Simulation summary

formula & symmetry & case & theory & remark & top optical phonon [cm-1] \\
\hline
Ba2AuAs & Fm-3m & - & GGA-PBEsol & without LO-TO splitting & 107 \\
CdI2-type nickel dioxide & - & under +3.6% shear between [1-100] and [0001] & MACE-MPA-0+D3(BJ) (machine-learned potential) & doubtful: it relaxed to a cell whose proportions differ from the given one's by over 8%; without LO-TO splitting & 606 \\
B2NP & Pmc21 & - & GAM & without LO-TO splitting & 960 \\
SrAgCuSi2 & I-4m2 & - & GGA-PBEsol & without LO-TO splitting & 375 \\
MgAuTa2 & P4/mmm & - & GGA-PBEsol & without LO-TO splitting & 271 \\
TaAlCa2O6 & R-3 & - & r²SCAN & without LO-TO splitting & 869 \\
MnP-type palladium monosilicide & - & -1.2% strain applied along the [001] axis & r²SCAN & without LO-TO splitting & 381 \\
Ga2FeTe4 & P-42m & - & MACE-MPA-0 (machine-learned potential) & not the ground state; without LO-TO splitting & 208 \\
MnFeNiGa & F-43m & at 10 GPa & HSE & doubtful: the run may have ended in a false, metastable or unconverged electronic or spin state; without LO-TO splitting & 296 \\
GaInAg2SSe3 & P1 & - & GGA-PBEsol & without LO-TO splitting & 320 \\
Ti2N2O & I4/mmm & - & SevenNet-l3i5 (machine-learned potential) & without LO-TO splitting & 693 \\
HRhS2 & Pmn21 & (010) plane strained biaxially by -2% & PET-OMAD-S+D3(BJ) (machine-learned potential) & without LO-TO splitting & 2449 \\
SnCGeSi5 & Pmm2 & under +6.75% shear between [001] and [010] & PET-MAD-S 1.6 (machine-learned potential) & without LO-TO splitting & 684 \\
AuPdTi4 & Cmmm & - & r²SCAN & without LO-TO splitting & 310 \\
NbNiGe & I4/mmm & - & GGA-PBEsol & without LO-TO splitting & 304 \\
Ti6CuSn2 & P-62m & - & MACE-MPA-0 (machine-learned potential) & without LO-TO splitting & 216 \\
InCuZrHf & I4/mmm & under an applied pressure of 15 GPa & GGA-PBEsol & without LO-TO splitting & 244 \\
ordered Mg0.5Cd0.5Se & R3m & - & GGA-PBEsol & without LO-TO splitting & 278 \\
BaScAgSe3 & Cmcm & - & HSE & without LO-TO splitting & 229 \\
MgCuAl & Imma & at 20 GPa & EAM (force field) & without LO-TO splitting & 459 \\
BaRuNiO6 & P312 & - & MACE-MPA-0 (machine-learned potential) & without LO-TO splitting & 625 \\
ordered MgSe0.5Te0.5 & P4/mmm & - & GGA-PBEsol & without LO-TO splitting & 247 \\
AgScO2 & P63/mmc & (0001) plane strained biaxially by -1% & GGA-PBEsol & without LO-TO splitting & 676 \\
ordered YGa0.5Al0.5 & Fm-3m & - & GGA-PBEsol & without LO-TO splitting & 253 \\